Within DFT (r2SCAN), a neutral interstitial C atom in Ag₆CaIn₆ (C2/m) (26-atom cell, from the pure elements) is found to have a ΔE_f of 3.32 eV. Within DFT (r2SCAN), Ag₅Au (P6̄2m) is found to have a unit-cell edge length a of 5.007 Å and a cell parameter along the c axis of 4.790 Å. Within DFT (r2SCAN), neutral In on the Al site (site 4 of 4) in Al₂In₂N₃Sb (Pm) (32-atom cell) is found to have a mean radial displacement of the defect's first coordination shell (positive outward) of 0.208 Å and a largest atomic shift in the host crystal of 0.221 Å. Within DFT-PBEsol, Fe substituting for Co (13-fold site) in ScTi2Co3 (P4/mmm) (1 in 12) is found to have a substitutional energy of 0.14 eV.